Within hybrid DFT (HSE06), MgY<sub>2</sub>Rh (space group #123) is found to have a mean density of states in a window of roughly ±0.4 eV centred on E<sub>F</sub> of 0.590 states/eV per atom.

Within N12, the (110) surface of Y2ZnAl (space group P4/mmm) (10.0 Å film) is found to have a calculated electronic band gap of 0.0 eV.

Sn<sub>3</sub>Ge<sub>2</sub>Si<sub>7</sub> (space group #8) was studied in GFN1-xTB (tight binding), where its mean atomic volume equals 24 Å^3/atom.

Within TASK, RhCo3N (space group Pm-3m) is found to have a mean density of states in a window of roughly ±0.4 eV centred on E<sub>F</sub> of 0.819 states/eV per atom, a spin polarization near E<sub>F</sub> of -87.82 % and a largest local spin magnetic moment μ<sub>spin</sub> of 1.932 μB.